{"compound": "InGaZnO4 (amorphous, low density, 5.53 g/cm³)", "system": "In atom (bonded to 5 O; 3.89 Å from the defect) at an O vacancy holding two H (charge +2; as one H on metal and a hydroxyl; the missing O was bonded to 1 In, 1 Ga and 1 Zn; nearest metals Zn at 1.9 Å, In at 2.1 Å, Ga at 2.7 Å, Zn at 3.4 Å and Zn at 3.4 Å)", "method": "HSE06 on r2SCAN geometries", "remark": "such values missed their lab check, which had only other elements; a learned potential made the glass; the sign means little, as η is near 1", "quadrupole coupling C_Q of ¹¹⁵In [MHz]": 257}